compound & symmetry & functional & result \\
\hline
Au2Zn & I4/mmm & r²SCAN & imaginary part of the dielectric constant due to interband transitions at 0.5 eV 57; imaginary part of the dielectric constant due to interband transitions at 0.75 eV 45; imaginary part of the dielectric constant due to interband transitions at 1 eV 29; imaginary part of the dielectric constant due to interband transitions at 1.25 eV 11; imaginary part of the dielectric constant due to interband transitions at 1.5 eV 5.5; imaginary part of the dielectric constant due to interband transitions at 2 eV 5.8 \\
LaBeThN3 (lanthanum beryllium thorium nitride) & P2_1/m & r²SCAN & average partial charge on lanthanum by Bader partitioning 1.90 e; average partial charge on beryllium by Bader partitioning 1.69 e; average partial charge on thorium by Bader partitioning 2.37 e; average partial charge on nitrogen by Bader partitioning -1.98 e \\
Sc-Fe-Ag compound Sc8Fe2Ag & Imm2 & r²SCAN & ρλ along the worst axis 84.8 ×10⁻¹⁶ Ω m² \\
La2Mn3Cu9P7 (lanthanum manganese copper phosphide) & P-6 & r²SCAN & imaginary part of the dielectric constant due to interband transitions at 0.5 eV 11; imaginary part of the dielectric constant due to interband transitions at 0.75 eV 11; imaginary part of the dielectric constant due to interband transitions at 1 eV 13; imaginary part of the dielectric constant due to interband transitions at 1.25 eV 18; imaginary part of the dielectric constant due to interband transitions at 1.5 eV 20; imaginary part of the dielectric constant due to interband transitions at 2 eV 22 \\